Q: What does PBEsol ΔSCF on r2SCAN+rVV10 geometries give for a C atom (in C2H2; bonded to H and C, and to Si of the surface) of reacted C2H2 (inserted into a surface Si-O bond) on amorphous SiO2 with 4.1 OH per nm² (coverage 0.69 per nm²) (remark: its lab check passed, but had no case like this; one small patch, and a learned potential made the glass; the surface is metastable, as it has a lower form; other products may be lower)?
A: The C 1s BE (vs. E_vac of the adsorbate-free surface, one-point calibration to experiment) is 290.01 eV.